Calculated properties

PET-OMat-S (machine-learned potential) run on BaGa₂HgPt (I-4m2) finished: lowest ω_opt(Γ) (< 0 if imaginary) = 14.22 1/cm
r²SCAN run on MgS₂Zn (P3m1) finished: lowest ω_opt(Γ) (< 0 if imaginary) = 79.17 1/cm